First-principles data

We ran DFT-r2SCAN on orthorhombic TlPbBr3 (space group Cmcm, #63) and found that its mean electron effective mass is 0.45 m_e.

When a 2D sheet of orthorhombic Bi2Sb2S3Se3 (space group Pmc21, #26) (thickness 1 layer) is calculated with HISS, the mean electron effective mass is 0.17 m_e.

When Cu substituting for Cr in C15 NbCr2 (space group Fd-3m) (1 in 16) is calculated with DFT-r2SCAN (remark: doubtful: the average over energy may be far from the value at the Fermi level itself, and can even change the other way), the density of states within about 0.4 eV of the Fermi level is 0.957 states/eV per atom.

We ran MACE-MPA-0+D3(BJ) (machine-learned potential) on hexagonal La2YScO6 (space group P-6m2, #187) and found that its shear modulus (Hill average) is 33.73 GPa, its Young's modulus (Hill average) is 91.58 GPa, its elastic constant C11 is 150.7 GPa, its elastic constant C12 is 104.6 GPa, its elastic constant C13 is 46.38 GPa and its elastic constant C33 is 277.4 GPa.